First-principles data

a single Pd adatom on Ir(100) was studied in transition-state theory on r2SCAN+rVV10 (remark: this method missed its lab check on barriers; the prefactor is assumed, and may be tenfold off), where its rate constant kex(25 °C) per path for exchange with a surface atom equals 4.1e-12 s⁻¹, its rate constant kex(100 °C) per path for exchange with a surface atom equals 2.5e-07 s⁻¹, its rate constant kex(250 °C) per path for exchange with a surface atom equals 0.073 s⁻¹ and its rate constant kex(400 °C) per path for exchange with a surface atom equals 78 s⁻¹. A C atom (bonded to 2 C and F) of intact adsorbed hexafluorobutadiene on hydroxylated monoclinic ZrO2(-111) surface (4.5 bridging OH/nm²) (coverage = 0.75/nm2) was studied in HSE06 ΔSCF on r2SCAN+rVV10 geometries (remark: not checked against measurements), where its carbon 1s core-level binding-energy shift relative to carbon bonded to 2 carbon and F in gaseous C4F6 equals -2.37 eV. Within rev-vdW-DF2 + harmonic transition-state theory, inward transport of fluorine atoms at the (111)-oriented rhodium surface (the most weakly bound atom of an adsorbed layer of 5.3 F atoms/nm² (3 per cell), with the others left on the surface, from its most stable site on the surface to that 2.15 to 4.3 Å deep) (remark: not checked against measurements; a lower route may have been missed) is found to have a log₁₀(k/s⁻¹) at 200 °C of -49.7, a log₁₀(k/s⁻¹) at 300 °C of -39.0 and a log₁₀(k/s⁻¹) at 400 °C of -31.4. Within rev-vdW-DF2, interstitial O in the W(110) subsurface (least tightly bound of 6 adsorbed O per cell (10.5 per nm²), incorporated at its most favorable site 2.15 to 4.3 Å into the slab, with the others kept on the surface) is found to have a lowest of the three O normal-mode frequencies in a rigid host of 430 cm^-1, a middle of the three vibrational frequencies of O (host atoms fixed) of 660 cm^-1 and a wavenumber ν̃ of the highest of three localised oxygen vibrations in a static lattice of 757 cm^-1. Within ωB97M-V/SMD//B3LYP-D4, the first transition state in the aqueous cleavage of the Si-O bond of Si(OH)2F-OSiH3 (a cluster model of SiO2) by F⁻ (4 further explicit waters, etchant at 1 mol/L, associative path; at this point: Si-F forms) is found to have a WBI(Si–O_leaving) of 0.71, an intrinsic atomic orbital partial charge on the central silicon atom of 1.96 e, a charge of the departing O atom in the intrinsic atomic orbital basis of -1.02 e and a Wiberg bond index (WBI) for the incipient Si–F bond of 0.16. Within optB88-vdW on rev-vdW-DF2 geometries, an ordered monolayer of the carboxylic acid C19H38O2 (R-COOH → RCOO* + ½ H2, R = octadecyl) on clean TiN(100) surface (remark: not checked against measurements; a small difference, which magnifies errors) is found to have a differential reaction energy per molecule from 3.20 to 3.74 molecules/nm² (negative = favorable) of -5.3 eV and a differential reaction energy per molecule from 3.74 to 4.48 molecules/nm² (negative = favorable) of -4.8 eV. The N_{O}-Al_{In} associate in bixbyite In2O3 (space group #206) (charge state +2, C1 symmetry) was studied in HSE06 at r2SCAN's lattice, where its N–O bond length at the defect equals 1.358 Å and its average Al–O bond length over 2 bonds to the defect Al equals 1.857 Å. Within transition-state theory with Eckart tunneling on r2SCAN-D4//ωB97X-D3(BJ), the gas-phase reaction of NbI5 with CH3CH(CH3)OH to form Nb(CH3CH(CH3)O)I4 by proton transfer and HI elimination (remark: the same calculation in ωB97M-V missed its lab check on rates) is found to have a log10 of the bimolecular rate constant in cm³/(molecule·s) at 100 °C (high-pressure limit) of -14.7, a log10 of the bimolecular rate constant in cm³/(molecule·s) at 200 °C (high-pressure limit) of -15.0, a log10 of the bimolecular rate constant in cm³/(molecule·s) at 300 °C (high-pressure limit) of -15.1 and a log10 of the bimolecular rate constant in cm³/(molecule·s) at 400 °C (high-pressure limit) of -15.2.